DFT results

| Compound | Symmetry | System | Theory | Result |
|---|---|---|---|---|
| In2Al4PAs5 | P3m1 | zinc on the aluminum site (next to 2 Al, 3 As and 3 P), 1 in every 12 substituted | PBEsol | length of lattice vector a 3.792 angstrom; cell length c 18.60 angstrom; ⟨d⟩ from the doped site to its 8 NNs 2.677 angstrom; relative change in mean atomic volume 0.032 % |
| Zr3NbC4 | R-3m | - | r2SCAN | length of lattice vector a 3.287 angstrom; cell length c 32.26 angstrom |
| SnGe2Se3 | Cm | - | PBEsol | length of lattice vector a 13.35 angstrom; length of lattice vector b 4.017 angstrom; cell length c 5.763 angstrom; mass per unit volume 5.921 g/cm^3; mean nearest-neighbour distance 2.684 angstrom; lattice parameter β (conventional cell) 114.6 deg |
| CdHgI4 | P-4m2 | - | PBE+D3(BJ) | length of lattice vector a 4.399 angstrom; cell length c 12.48 angstrom; mass per unit volume 5.642 g/cm^3; mean nearest-neighbour distance 2.826 angstrom; average bond length from Cd to its 4 closest atoms 2.817 angstrom |